DFT results

r²SCAN+rVV10 with HSE06 band edges gives the orthorhombic SrZrO₃(101)/orthorhombic CsPbBr₃(010) interface a valence-band edge of the film above that of the substrate of -2.45 eV and a conduction-band edge of the film above that of the substrate of 1.19 eV. r²SCAN+rVV10 with HSE06 band edges predicts that the cubic PbSe(111)/hexagonal CaAgAs(101̄0) interface has a valence-band edge of the film above that of the substrate of -0.892 eV. r²SCAN+rVV10 with HSE06 band edges gives the orthorhombic TlAgTe(001)/hexagonal WSe₂(0001) interface a valence-band edge of the film above that of the substrate of 0.525 eV and a conduction-band edge of the film above that of the substrate of -0.0110 eV. r²SCAN+rVV10 with HSE06 band edges predicts that the cubic AlAs(110)/hexagonal GaN(112̄0) interface has a valence-band edge of the film above that of the substrate of 1.11 eV and a conduction-band edge of the film above that of the substrate of -0.107 eV. r²SCAN+rVV10 with HSE06 band edges gives the B1 MgO(100)/cubic GaAs(100) interface, lattice match 2 a valence-band edge of the film above that of the substrate of -3.10 eV and a conduction-band edge of the film above that of the substrate of 2.29 eV. In experiments on the interface of GaAs with MgO, the valence band offset is 4.2 eV (GaAs's edge is the higher, n-type GaAs) and the conduction band offset is 2.2 eV (MgO's edge is the higher, n-type GaAs). r²SCAN+rVV10 with HSE06 band edges predicts that the hexagonal Ba₄Ta₂O₉(0001)/tetragonal CuInS₂(101) interface has a valence-band edge of the film above that of the substrate of -0.989 eV and a conduction-band edge of the film above that of the substrate of 3.42 eV. r²SCAN+rVV10 with HSE06 band edges predicts that the TiO₂(100) (P4₂/mnm)/orthorhombic FeSi₂(201) interface has a valence-band edge of the film above that of the substrate of -2.65 eV and a conduction-band edge of the film above that of the substrate of -0.900 eV. r²SCAN+rVV10 with HSE06 band edges predicts that P63mc GaN(10-10) on Pmc21 AlInN2(010) [wurtzite (10-10)] has a valence-band edge of the film above that of the substrate of 0.0444 eV and a conduction-band edge of the film above that of the substrate of 0.729 eV. r²SCAN+rVV10 with HSE06 band edges predicts that the tetragonal Zn₃P₂(100)/orthorhombic SrZrO₃(001) interface, lattice match 3 has a valence-band edge of the film above that of the substrate of 3.49 eV and a conduction-band edge of the film above that of the substrate of -0.647 eV. r²SCAN+rVV10 with HSE06 band edges gives Fm-3m MgS(100) on F-43m AlSb(110) a valence-band edge of the film above that of the substrate of -1.57 eV and a conduction-band edge of the film above that of the substrate of 0.706 eV. r²SCAN+rVV10 with HSE06 band edges gives the tetragonal AgGaSe₂(110)/orthorhombic GeS(100) interface a valence-band edge of the film above that of the substrate of -0.427 eV and a conduction-band edge of the film above that of the substrate of -0.727 eV. r²SCAN+rVV10 with HSE06 band edges predicts that I4/mmm Ca4P2O(001) on P-4m2 InGaAs2(100) [zincblende (110)] has a valence-band edge of the film above that of the substrate of -0.464 eV and a conduction-band edge of the film above that of the substrate of 1.01 eV. r²SCAN+rVV10 with HSE06 band edges gives the orthorhombic BaZnF₄(010)/orthorhombic Sr₂Nb₂O₇(010) interface a valence-band edge of the film above that of the substrate of -1.63 eV and a conduction-band edge of the film above that of the substrate of 1.48 eV. r²SCAN+rVV10 with HSE06 band edges gives P-4m2 HgCdTe2(100) [zincblende (110)] on I-42d CuGaSe2(110) a valence-band edge of the film above that of the substrate of 0.0201 eV and a conduction-band edge of the film above that of the substrate of -0.911 eV. r²SCAN+rVV10 with HSE06 band edges gives the zircon-type HfSiO₄(100)/distorted antiperovskite Ca₃AsN(110) interface a valence-band edge of the film above that of the substrate of -5.66 eV and a conduction-band edge of the film above that of the substrate of -0.00564 eV. r²SCAN+rVV10 with HSE06 band edges gives the cubic Rb₂Se(111)/α-CaF₂(111) interface a valence-band edge of the film above that of the substrate of 5.55 eV and a conduction-band edge of the film above that of the substrate of -1.31 eV. r²SCAN+rVV10 with HSE06 band edges gives R-3m KPrO2(10-14) on Pnma CaTiO3(001) (remark: 4f levels left out) a valence-band edge of the film above that of the substrate of 0.271 eV and a conduction-band edge of the film above that of the substrate of 1.37 eV. r²SCAN+rVV10 with HSE06 band edges gives the cubic AlP(100)/tetragonal Cu₂CdSnS₄(001) interface a valence-band edge of the film above that of the substrate of 0.622 eV and a conduction-band edge of the film above that of the substrate of 1.82 eV. r²SCAN+rVV10 with HSE06 band edges predicts that P41212 SiO2(001) on Pmc21 InGaN2(010) [wurtzite (10-10)] has a valence-band edge of the film above that of the substrate of -2.81 eV and a conduction-band edge of the film above that of the substrate of 3.15 eV. r²SCAN+rVV10 with HSE06 band edges gives the monoclinic SrBi₂O₄(100)/orthorhombic SnS(100) interface a valence-band edge of the film above that of the substrate of -0.920 eV and a conduction-band edge of the film above that of the substrate of 1.39 eV. r²SCAN+rVV10 with HSE06 band edges gives the rhombohedral IrF₃(011̄2)/α-GaF₃(011̄2) interface a valence-band edge of the film above that of the substrate of 4.32 eV and a conduction-band edge of the film above that of the substrate of -0.210 eV. r²SCAN+rVV10 with HSE06 band edges predicts that the monoclinic HfZrO₄(001) [ferroelectric hafnia (100)]/rhombohedral CdCN₂(011̄2) interface has a valence-band edge of the film above that of the substrate of -1.51 eV and a conduction-band edge of the film above that of the substrate of 0.610 eV. r²SCAN+rVV10 with HSE06 band edges gives the rhombohedral Bi₂Te₃(0001)/tetragonal Bi₂O₂Se(101) interface a valence-band edge of the film above that of the substrate of -0.398 eV and a conduction-band edge of the film above that of the substrate of -1.08 eV. r²SCAN+rVV10 with HSE06 band edges predicts that the cubic antiperovskite Sr₃BiN(110)/orthorhombic Zn₂SnO₄(100) [spinel (110)] interface has a valence-band edge of the film above that of the substrate of 2.98 eV and a conduction-band edge of the film above that of the substrate of 0.888 eV.